Calculated properties

Calculations on an ordered monolayer of the phosphonic acid C6H2F5O3P (R-PO(OH)2 → RPO3H* + ½ H2, R = pentafluorophenyl) on pristine (111) facet of Pt with r2SCAN+rVV10 on rev-vdW-DF2 geometries (remark: not checked against measurements; a small difference, which magnifies errors; at one density or more, includes a rearrangement of the surface) yield a ΔE per added molecule (3.00 → 3.75 molecules/nm², ΔE < 0 favorable) of -2.4 eV and a ΔE per added molecule (3.75 → 4.28 molecules/nm², ΔE < 0 favorable) of -1.1 eV. Calculations on an interface-adjacent H interstitial at the coherent In0.5Ga0.5P/GaAs(001) heterointerface (5.3 Å from interface 1 on the In0.5Ga0.5P side, binds 1 P when charged +1 and 1 Ga when charged -1) with HISS (remark: one site in one model; a metastable level in HSE06; its depth differs with its charge; the same calculation in HSE06 missed its lab check) yield a trap energy E_T − E_V for the +1/0 transition, with respect to the GaAs valence band of 1.51 eV and a trap energy E_T − E_V for the 0/-1 transition, with respect to the GaAs valence band of 0.65 eV.